| formula | system | method | remark | result |
|---|---|---|---|---|
| low-density amorphous structure of InGaZnO₄ at 4.75 grams per cubic centimetre | In atom (bonded to 5 O; 2.97 Å from the defect) at an O vacancy (charge +2; the missing O was bonded to 1 Ga and 2 Zn; nearest metals Ga at 2.5 Å, Zn at 2.8 Å, Zn at 2.9 Å, In at 3.0 Å and Ga at 3.7 Å) | r²SCAN | not checked against measurements; a learned potential made the glass; without the cell's charged background, about 0.2 eV higher per unit of positive charge; with the core hole its sign may differ | initial-state indium 1s core-electron binding energy minus its mean value in the film without defects 0.59 eV; In 1s binding energy shift without final-state effects, relative to the same atom in the absence of the defect 0.52 eV |
| clean Pt(111) surface | reaction Mo(cht)(CO)3 → C10H7MoO3* + H* (by C-H scission; Mo(cht)(CO)3 = tricarbonyl(cycloheptatriene)molybdenum), supercell area of 1.07 nm² | rev-vdW-DF2//r2SCAN+rVV10 | not checked against measurements; its electronic state is in doubt | ΔE_rxn (separated reactants → adsorbed products) -2.98 eV |